Pt2CaGe2 [No. 129] was studied in r²SCAN, where its Ca 3d projected DOS at the Fermi level (states/eV per Ca atom) equals 0.31, its Pt 5d projected DOS at the Fermi level (states/eV per Pt atom) equals 0.35, its Ge 4s projected DOS at the Fermi level (states/eV per Ge atom) equals 0.050 and its Ge 4p projected DOS at the Fermi level (states/eV per Ge atom) equals 0.39. Ni3Mn2V(PO4)6 [R3] was studied in r2SCAN+U, where its Ni 3d projected DOS at the Fermi level (states/eV per Ni atom) equals 0.41, its Mn 3d projected DOS at the Fermi level (states/eV per Mn atom) equals 0.81, its V 3d projected DOS at the Fermi level (states/eV per V atom) equals 0.084, its P 3p projected DOS at the Fermi level (states/eV per P atom) equals 0.012 and its O 2p projected DOS at the Fermi level (states/eV per O atom) equals 0.26. Al4CoY2Ge2 [No. 139] was studied in r²SCAN, where its Y 4d projected DOS at the Fermi level (states/eV per Y atom) equals 0.44, its Co 3d projected DOS at the Fermi level (states/eV per Co atom) equals 0.27, its Al 3p projected DOS at the Fermi level (states/eV per Al atom) equals 0.080, its Ge 4s projected DOS at the Fermi level (states/eV per Ge atom) equals 0.004 and its Ge 4p projected DOS at the Fermi level (states/eV per Ge atom) equals 0.084. GaNi12Si3 [No. 123] was studied in r²SCAN, where its Ni 3d projected DOS at the Fermi level (states/eV per Ni atom) equals 0.71, its Ga 4s projected DOS at the Fermi level (states/eV per Ga atom) equals 0.018, its Ga 4p projected DOS at the Fermi level (states/eV per Ga atom) equals 0.047 and its Si 3p projected DOS at the Fermi level (states/eV per Si atom) equals 0.061.